At the r2SCAN level, ScLiO2 (space group P6_3/mmc) shows a frequency of the lowest Γ-point optical mode (negative values denote imaginary frequencies) of -131.5 cm^-1, an orientationally averaged electronic relative permittivity εr,∞ of 3.454, a directionally averaged long-wavelength refractive index of 1.859 and a birefringence Δn (ne − no) of -0.272.
According to r2SCAN, BaSrGa (space group F-43m) has a formation energy of -0.25 eV per atom.
At the r2SCAN level, Sn3SiGe4 (space group Pmm2) (at 1.5 GPa) shows a unit-cell edge length a of 4.172 Å, a lattice constant b of 4.207 Å, a lattice parameter c of 11.95 Å, a D_calc of 5.344 g/cc, a mean nearest-neighbour distance of 2.536 Å and a minimum first-shell coordination distance d_min of Si of 2.460 Å.
According to HSE06, Mg6ZrO8 (space group Fm-3m) (remark: doubtful: it includes the strain energy of another functional's geometry) has a formation energy of -2.88 eV per atom.
At the PET-OMat-S+D3(BJ) (machine-learned potential) level, Mg3HgSe2Te2 (space group R3m) shows a C44 of 12.42 GPa, a νH of 0.356, an aggregate compressional wave velocity VP of 3.526 km/s, a vt (polycrystal) of 1.668 km/s and a Debye temperature from elastic wave velocities of 180.2 K.
At the r2SCAN-L level, Pd4GeSi (space group P4/mmm) shows a formation energy of -0.46 eV per atom.
At the PBEsol level, CdZn2Se3 (space group P3m1) (at a pressure of 4.5 GPa) (remark: without LO-TO splitting) shows an ω_max(Γ) of 249 cm^-1.
At the LAK level, CaPt2SiGe (space group I4mm) shows a volume of 18.6 Å3/atom.
At the SevenNet-0 (machine-learned potential) level, NiGaO3 (space group P6_3/mmc) (+1% equibiaxial strain in (11-20), other strain components zero) (remark: without LO-TO splitting) shows an ω_max(Γ) of 570 cm^-1.
At the r2SCAN level, MgCd2Se2Te (space group Imm2) shows a low-frequency dielectric constant of 9.1.
At the PBEsol level, BAl4As4Sb (space group Imm2) shows a shear modulus (VRH average) of 39.68 GPa, an isotropic Young's modulus in the Voigt–Reuss–Hill (VRH) scheme of 101.0 GPa, a νH of 0.273, an empirically predicted hardness HV of 5.991 GPa and an aggregate compressional wave velocity VP of 5.599 km/s.
According to r2SCAN, CdSiN2 (space group I-42d) (-1.2% biaxial strain parallel to (001)) (remark: without LO-TO splitting) has an ω_max(Γ) of 928 cm^-1.
At the HSE06 level, In2BC2 (space group I4/mmm) shows a calculated band gap of 0.00 eV.
At the r2SCAN level, NiAgTe (space group P4/nmm) shows a volume of 18.6 Å3/atom.
According to PBEsol, RhPtAl2 (space group Pmmm) has a total energy with respect to the I4/mmm structure of 6.27 meV per atom, a νH of 0.340, an aggregate compressional wave velocity VP of 5.377 km/s, a vt (polycrystal) of 2.650 km/s and a Debye temperature from elastic wave velocities of 370.0 K.
At the HSE06 level, BaGaAlSe4 (space group P4/nbm) shows a highest phonon frequency at q = 0 for the cell used in the calculation of 401.9 cm^-1.